{"compound": "NbRbTe2", "space_group": "P63/mmc, No. 194", "method": "HSE", "calculated band gap [eV]": 1.01}
{"compound": "K5Li3BaMgNi2As4S4", "space_group": "P-1", "method": "r²SCAN", "density [g/cm³]": 3.17, "energy above competing phases [meV/atom]": 53, "cohesive energy [eV/atom]": 3.35}
{"compound": "AgMgEr", "space_group": "P-62m, No. 189", "system": "(11-21) face", "method": "r²SCAN", "surface energy [J/m²]": 1.06}
{"compound": "Ru2SmSi2", "space_group": "I4/mmm, No. 139", "method": "LDA", "density [g/cm³]": 8.34, "states at Fermi level [per eV per atom]": 0.48}
{"compound": "Li2HgSn2F12", "space_group": "P312", "method": "r2SCAN+rVV10", "net moment [μB per atom]": 0.00}
{"compound": "Fe3Si", "space_group": "Fm-3m", "method": "r²SCAN", "bulk modulus [GPa]": 175}
{"compound": "Al3Li3SiTe4Se4", "space_group": "P2, No. 3", "method": "r2SCAN+rVV10", "bulk modulus [GPa]": 33}
{"compound": "Pb3Zr4C2", "space_group": "P3m1, No. 156", "method": "r²SCAN", "net moment [μB per atom]": 0.00}
{"compound": "GaMgAsSe", "space_group": "Pmn21, No. 31", "method": "GGA-PBEsol", "density [g/cm³]": 4.21, "energy above competing phases [meV/atom]": 95}
{"compound": "Hf2GeSi3", "space_group": "Amm2, No. 38", "method": "r²SCAN", "density [g/cm³]": 8.58, "cohesive energy [eV/atom]": 5.63, "states at Fermi level [per eV per atom]": 0.23}
{"compound": "Ta3Co2Au3", "space_group": "P2/m", "method": "r²SCAN", "remark": "the magnetic order is undecided", "largest atomic moment [μB]": 1.74, "magnetisation [T]": 0.19, "size of the spin polarisation at Fermi level [%]": 11, "lead of parallel spins over the best other order [meV per magnetic atom]": -20}
{"compound": "CaInPTe", "space_group": "P63mc", "method": "HSE", "calculated band gap [eV]": 0.59}
{"compound": "PdScO2", "space_group": "R-3m", "method": "r²SCAN", "shear modulus [GPa]": 55, "Young's modulus [GPa]": 147}
{"compound": "YbCoSi", "space_group": "Pnma", "method": "r²SCAN", "largest atomic moment [μB]": 1.02, "magnetisation [T]": 0.00, "size of the spin polarisation at Fermi level [%]": 0.00, "lead of parallel spins over the best other order [meV per magnetic atom]": -37}
{"compound": "WLiNa3O5", "space_group": "P-1, No. 2", "method": "r²SCAN", "bulk modulus [GPa]": 68}
{"compound": "Mo6MgLi2Se8", "space_group": "P1, No. 1", "method": "r²SCAN", "bulk modulus [GPa]": 56}